Calculated properties

Q: What does r2SCAN give for rhombohedral Ba2S6ScTa [R-3m]?
A: The nearest-neighbour Ta–S distance is 2.41 angstrom, the nearest-neighbour Sc–S distance is 2.48 angstrom and the nearest-neighbour Ba–S distance is 3.47 angstrom.

Q: What does r2SCAN give for monoclinic BaC2O6Rb [C2/c]?
A: The nearest-neighbour C–O distance is 1.27 angstrom, the nearest-neighbour Ba–O distance is 2.68 angstrom and the nearest-neighbour Rb–O distance is 2.99 angstrom.

Q: What does r2SCAN give for orthorhombic BaC2Ni [Amm2]?
A: The distance between nearest carbon atoms is 1.32 angstrom, the nearest-neighbour Ni–C distance is 2.01 angstrom and the nearest-neighbour Ba–C distance is 2.97 angstrom.

Task: estimate the r2SCAN result for tetragonal Al2Co2Mn2NiRh [P-4m2].
Answer: nearest-neighbour Mn–Co distance 2.48 angstrom, nearest-neighbour Mn–Ni distance 2.48 angstrom, nearest-neighbour Co–Al distance 2.50 angstrom and nearest-neighbour Rh–Al distance 2.52 angstrom

Q: What does r2SCAN+rVV10 give for monoclinic C14H13AgClN5O4 [P21/m]?
A: The nearest-neighbour C–H distance is 1.08 angstrom, the nearest-neighbour C–N distance is 1.16 angstrom, the distance between nearest carbon atoms is 1.38 angstrom, the nearest-neighbour O–Cl distance is 1.44 angstrom and the nearest-neighbour Ag–N distance is 2.15 angstrom.

Q: What does r2SCAN+rVV10 give for cubic Cl6GdK2Na [Fm-3m]?
A: The nearest-neighbour Gd–Cl distance is 2.63 angstrom, the nearest-neighbour Na–Cl distance is 2.65 angstrom and the nearest-neighbour K–Cl distance is 3.73 angstrom.

Q: What does r2SCAN give for Rb2MnFe(CN)6 [R-3m]?
A: The nearest-neighbour C–N distance is 1.17 angstrom, the nearest-neighbour Fe–C distance is 1.87 angstrom, the nearest-neighbour Mn–N distance is 2.19 angstrom and the nearest-neighbour Rb–N distance is 3.52 angstrom.

Task: estimate the r2SCAN result for tetragonal BaInPdSn2 [I4mm].
Answer: nearest-neighbour Pd–In distance 2.68 angstrom, nearest-neighbour Pd–Sn distance 2.70 angstrom and nearest-neighbour Ba–In distance 3.61 angstrom

Q: What does r2SCAN+rVV10 give for C14H14N2NiO5S2 [P-1]?
A: The nearest-neighbour H–O distance is 0.98 angstrom, the nearest-neighbour H–C distance is 1.08 angstrom, the nearest-neighbour C–O distance is 1.25 angstrom, the nearest-neighbour N–C distance is 1.34 angstrom, the distance between nearest carbon atoms is 1.38 angstrom and the nearest-neighbour C–S distance is 1.74 angstrom.

Task: estimate the r2SCAN result for cubic MgB12 (magnesium dodecaboride) [Fm-3m].
Answer: distance between nearest boron atoms 1.71 angstrom and nearest-neighbour Mg–B distance 2.76 angstrom

Task: estimate the r2SCAN result for Co2NiPd8 [C2/m].
Answer: nearest-neighbour Co–Pd distance 2.62 angstrom and nearest-neighbour Ni–Pd distance 2.64 angstrom

Task: estimate the r2SCAN result for orthorhombic Ge2SrZn [Cmcm].
Answer: nearest-neighbour Zn–Ge distance 2.46 angstrom and nearest-neighbour Sr–Ge distance 3.34 angstrom